First-principles data

[PET-OMAD-S (machine-learned potential)] PZT 50/50 (Pb2ZrTiO6) (I4mm) (remark: doubtful: the cell and its end members may not have kept one structure): energy relative to the composition-weighted average of PbTiO3 and PbZrO3 in their P4mm forms = 3.520 meV/atom